Simulation summary

[PET-OMat-S (machine-learned potential)] SnGe2Si13 (Cm), Si_Ge^0 (next to 1 Ge, 2 Si and 1 Sn), supercell size: 32 atoms, reference: pure elements: defect formation enthalpy ΔH_f = 0.0 eV
[LAK] beryllium boride Be4B (P4/nmm), V_B^0, B-rich limit, 40-atom supercell (remark: doubtful: it includes the strain energy of another functional's geometry): defect formation enthalpy ΔH_f = 2.3 eV
[r²SCAN] molybdenum ruthenium telluride Mo2RuTe4 (P1), V_Te^0 (site 3 of 8), supercell size: 28 atoms, reference: pure elements: defect formation enthalpy ΔH_f = 2.2 eV
[HSE06] Hf2AlN MAX phase (P63/mmc), neutral N vacancy, 32-atom cell, from the pure elements (remark: doubtful: it includes the strain energy of another functional's geometry): defect formation enthalpy ΔH_f = 4.5 eV
[rev-vdW-DF2] O2I (P21/c), neutral O interstitial, 24-atom cell, O-rich (remark: doubtful: it includes the strain energy of another functional's geometry): defect formation enthalpy ΔH_f = 0.2 eV
[PBEsol] intermetallic Ti5V8 (R-3m), O_i^0, Ti-rich limit, 52-atom supercell: defect formation enthalpy ΔH_f = -5.0 eV
[r2SCAN+D3(BJ)] Mo3S3Se2Te (P3m1), Te_i^0, supercell size: 36 atoms, reference: pure elements: defect formation enthalpy ΔH_f = 2.9 eV
[TM] La2MnPt9 (P4/mmm), neutral Mn-on-Pt antisite (site 1 of 4), 24-atom cell, from the pure elements (remark: doubtful: it includes the strain energy of another functional's geometry): defect formation enthalpy ΔH_f = -0.5 eV
[SevenNet-l3i5 (machine-learned potential)] La6IrCoPt2 (R3), neutral La-on-Pt antisite (next to 1 Ir and 6 La), 30-atom cell, from the pure elements: defect formation enthalpy ΔH_f = 3.3 eV
[LDA] In7GaP7Sb (Cm), Ga_In^0 (site 4 of 7), supercell size: 32 atoms, reference: pure elements (remark: doubtful: it includes the strain energy of another functional's geometry): defect formation enthalpy ΔH_f = -0.3 eV
[HSE06+D3(BJ)] ZrSn4Se10 (P-3m1), neutral Sn vacancy (site 2 of 2), 45-atom cell, from the pure elements (remark: doubtful: it includes the strain energy of another functional's geometry): defect formation enthalpy ΔH_f = 5.6 eV
[PBEsol] In3GaSeS3 (Pm), V_S^0 (next to 3 In), supercell size: 32 atoms, reference: pure elements (remark: doubtful: it relaxed to a cell whose proportions differ from the given one's by over 8%): defect formation enthalpy ΔH_f = 2.2 eV
[LDA] Co2Pt3Ni (P-3), neutral Pt vacancy, 36-atom cell, from the pure elements (remark: doubtful: it includes the strain energy of another functional's geometry): defect formation enthalpy ΔH_f = 2.3 eV
[PBEsol] intermetallic PtAg15 (P-6m2), Ag_i^0, Ag-rich limit, 32-atom supercell: defect formation enthalpy ΔH_f = 3.9 eV
[SevenNet-l3i5 (machine-learned potential)] intermetallic MnRuFeGa (R3m), Fe_Ga^0, supercell size: 32 atoms, reference: pure elements: defect formation enthalpy ΔH_f = 0.9 eV
[optB88-vdW] Pb5S3SeTe (Imm2), neutral Se interstitial, 30-atom cell, from the pure elements (remark: doubtful: it includes the strain energy of another functional's geometry): defect formation enthalpy ΔH_f = 1.7 eV
[HSE06] indium sulfide In2S3 (Fddd), V_In^0 (site 2 of 2), S-rich limit, 40-atom supercell (remark: doubtful: it includes the strain energy of another functional's geometry): defect formation enthalpy ΔH_f = 4.6 eV
[SevenNet-l3i5 (machine-learned potential)] intermetallic Sc2CuGa2 (P4/mbm), Sc_Ga^0, supercell size: 30 atoms, reference: pure elements: defect formation enthalpy ΔH_f = 1.6 eV
[PET-OMat-S (machine-learned potential)] tungsten rhodium boride W3RhB3 (Cmcm), B_i^0, supercell size: 42 atoms, reference: pure elements: defect formation enthalpy ΔH_f = 3.1 eV
[PET-OMAD-S (machine-learned potential)] MgIrPtZn (F-43m), neutral N interstitial, 32-atom cell, from the pure elements: defect formation enthalpy ΔH_f = 2.6 eV
[r2SCAN+SOC] intermetallic Ba2Rh (P-3m1), C_i^0, Ba-rich limit, 36-atom supercell (remark: doubtful: it includes the strain energy of another functional's geometry): defect formation enthalpy ΔH_f = 0.1 eV
[r²SCAN] intermetallic LaFe2Ga9 (P6/mmm), V_Ga^0 (10-fold site), supercell size: 24 atoms, reference: pure elements: defect formation enthalpy ΔH_f = 1.5 eV
[BEEF-vdW] CaIrSn (P31m), neutral Sn vacancy, 27-atom cell, from the pure elements (remark: doubtful: it includes the strain energy of another functional's geometry): defect formation enthalpy ΔH_f = 2.1 eV
[vdW-DF-C09] lead cadmium tin sulfide PbCdSnS3 (P3m1), S_Pb^0, supercell size: 24 atoms, reference: pure elements (remark: doubtful: it includes the strain energy of another functional's geometry): defect formation enthalpy ΔH_f = 2.2 eV